Computed values

ZnMnHg2S2Se2 [P1, no. 1], -1.5% biaxial strain in the (001) plane by r2SCAN meta-GGA → magnetization M 0.00 Bohr magnetons per atom
GaCo2Y3 [P4/mmm, no. 123] by r²SCAN+rVV10 (remark: doubtful) → magnetization M 0.24 Bohr magnetons per atom